Simulation summary

| formula | theory | remark | Cahill-Pohl minimum thermal conductivity at 300 K [W/(m·K)] | high-temperature k_min from the Cahill model [W/(m·K)] | longitudinal elastic wave speed [km s⁻¹] | shear sound velocity [km s⁻¹] |
|---|---|---|---|---|---|---|
| a-Hf28.5Al10O40.6N20.9 | r2SCAN+rVV10 | a learned potential made the glass | 0.98 | 1.1 | 5.06 | 2.70 |
| a-SiC6.143 (mass density 2.737 g cm⁻³) | r2SCAN+rVV10 | a learned potential made the glass | 1.8 | 3.4 | 11.9 | 6.80 |
| a-Se-In-Sn (19 at.% In and 11 at.% Sn, balance Se) | r2SCAN+rVV10 | a learned potential made the glass; its conductivities tend to be high | 0.31 | 0.31 | 2.53 | 1.37 |
| amorphous C55B35Si10 at 2.907 g/cm³ | r2SCAN+rVV10 | a learned potential made the glass | 1.9 | 4.0 | 12.7 | 7.47 |
| a-ZnO–GeO2–WO3–Ga2O3 (40.4 mol% ZnO, 31.9 mol% GeO2, 21.3 mol% WO3, 6.4 mol% Ga2O3) | r2SCAN+rVV10 | a learned potential made the glass | 0.77 | 0.83 | 4.12 | 2.18 |
| amorphous zinc gallium oxide (Zn0.66Ga0.34O1.17) | r2SCAN+rVV10 | a learned potential made the glass | 0.94 | 1.1 | 5.01 | 2.54 |
| a-Hf0.8Al0.2O0.76N0.76 | r2SCAN+rVV10 | a learned potential made the glass | 0.97 | 1.1 | 5.12 | 2.69 |
| amorphous hafnium lanthanum oxide (Hf0.57La0.43O1.785) | r2SCAN+rVV10 | a learned potential made the glass | 0.78 | 0.85 | 4.42 | 2.24 |